hybrid DFT (HSE06) run on BeHgGe2P4 (Fmm2) finished: computed bandgap energy = 0.94 eV
hybrid DFT (HSE06) run on fergusonite lutetium niobate, biaxially strained by +4.5% in the (001) plane, cell otherwise fixed finished: computed Eg (direct) = 5.364 eV, median photon energy of the optical transitions = 9.687 eV
hybrid DFT (HSE06) run on cesium uranyl bromide (C2/m) finished: computed bandgap energy = 3.36 eV
DFT (PBEsol) run on Mo5Mn4Ti (P4/mmm) finished: second-order elastic constant C13 = 206.1 GPa, second-order elastic constant C33 = 224.3 GPa, second-order elastic constant C44 = 73.50 GPa, largest single-site spin moment (m_max) = 0.913 μ_B, Voigt-Reuss-Hill Poisson ratio ν_VRH = 0.402, isotropic aggregate VP = 5.585 km/s
MACE-MPA-0 (machine-learned potential) run on Ti7GaN2 (Fm-3m) (remark: without LO-TO splitting) finished: maximum zone-center phonon frequency (no LO-TO splitting) = 527 1/cm
SevenNet-0 (machine-learned potential) run on Zr5HfSe6 (P-62m) finished: frequency of the lowest Γ-point optical mode (negative values denote imaginary frequencies) = -97.62 1/cm
hybrid DFT (HSE06) run on NiRu3W2 (Cm), biaxially strained by +2.4% in the (100) plane, cell otherwise fixed finished: density of states N(E) averaged over approximately EF ± 0.2 eV = 0.745 states/eV per atom, E_strain = 29.64 meV per atom, mean in-plane stress (negative in compression) = 13.56 GPa
DFT (PBEsol) run on Ti3SiB (Cmcm) finished: B0 = 144 GPa
PET-OMat-S (machine-learned potential) run on SnGa2Rh2 (P-3m1) finished: shear modulus (VRH average) = 26.90 GPa, polycrystalline Young's modulus (Hill) = 75.03 GPa, second-order elastic constant C11 = 167.5 GPa, second-order elastic constant C12 = 82.28 GPa, second-order elastic constant C13 = 89.84 GPa, second-order elastic constant C33 = 220.5 GPa
DFT (r2SCAN) run on CrLi2NaO4 (I-42m), 5 GPa finished: a-axis lattice constant = 4.988 Å, c = 6.575 Å, density = 3.103 g/cm³, average nearest-neighbour interatomic distance = 1.839 Å, minimum first-shell distance around Li = 1.921 Å, longest Li–neighbour distance in the first coordination sphere = 1.921 Å
DFT-LDA run on Cu3WTi4 (P4/mmm) finished: net spin moment = 0.20 Bohr magnetons per atom
evGW0@r2SCAN run on InSc2Al4N7 (R3m), +2% biaxial strain in the (0001) plane, other dimensions held finished: computed Eg (direct) = 2.740 eV
rigid-ion Morse (force field) run on Ti3Sr4O10 (I4/mmm), 3 GPa finished: atomic volume = 12.6 Å3/atom
DFT (PBEsol) run on Zr3CN2 (P-6m2) finished: ΔEf = -1.53 eV/atom
DFT (PBEsol) run on In2AsPO6 (R3m) finished: conduction-band effective mass = 0.50 m_e
DFT (r2SCAN) run on V2NbTaC3 (R3m) finished: ΔEf = -0.59 eV/atom
PET-OMat-S (machine-learned potential) run on Li2Pd3Sr (P6/mmm) finished: frequency of the lowest Γ-point optical mode (negative values denote imaginary frequencies) = 52.86 1/cm
DFT (PBEsol) run on CsGeO6I (P312) (remark: without LO-TO splitting) finished: maximum zone-center phonon frequency (no LO-TO splitting) = 681 1/cm
SCAN+rVV10 run on In2O2Te (I4/mmm) finished: atomic volume = 17.4 Å3/atom
hybrid DFT (HSE06) run on InAl5P2As4 (P3m1), [1-100] axis strained uniaxially by +1% finished: computed Eg (direct) = 1.979 eV, directionally averaged hole effective mass (harmonic mean) = 0.319 m_e, E_strain = 0.822 meV per atom, stress along the uniaxial loading direction (positive for tension) = 1.133 GPa
HSE12s run on Sn2GaAu2 (Cmc21), [010] axis strained uniaxially by -2.4% finished: computed bandgap energy = 0.00 eV
hybrid DFT (HSE06) run on TiRh4Zn2Ge (P4/mmm), -2% biaxial strain in the (001) plane finished: computed bandgap energy = 0.00 eV
DFT (r2SCAN) run on V3CaO6 (R3m) finished: largest single-site spin moment (m_max) = 1.630 μ_B
DFT (PBEsol) run on ScAl3P4S12Se4 (P1) finished: ΔEf = -0.58 eV/atom
DFT (r2SCAN) run on double perovskite OsCoSr2O6 (I4/m) finished: atomic volume = 12.1 Å3/atom
MS-PBEl run on NbVCN (C2/m) finished: density of states N(E) averaged over approximately EF ± 0.2 eV = 0.359 states/eV per atom
DFT (r2SCAN) run on AlSn5Co6 (Cmmm) finished: net spin moment = 0.45 Bohr magnetons per atom
DFT (r2SCAN) run on PdRb2BrCl2I (Amm2) finished: atomic volume = 35.9 Å3/atom
r2SCAN+D3(BJ) run on In3Te4 (R-3m), ε = +3% along [0001], all other strain components zero finished: computed bandgap energy = 0.00 eV
DFT (PBEsol) run on ordered Mg0.4Hg0.6Te (I-4m2), ε_biax = +1.6% in the (001) plane finished: atomic volume = 34.4 Å3/atom
MACE-MPA-0 (machine-learned potential) run on ordered In0.8Ga0.2As (R-3m) finished: shear modulus (VRH average) = 27.57 GPa, polycrystalline Young's modulus (Hill) = 72.43 GPa, second-order elastic constant C11 = 99.63 GPa, second-order elastic constant C12 = 42.59 GPa, second-order elastic constant C13 = 51.34 GPa, second-order elastic constant C33 = 92.50 GPa
DFT (r2SCAN) run on InHf4MgC2 (P-6m2) finished: density of states N(E) averaged over approximately EF ± 0.2 eV = 0.434 states/eV per atom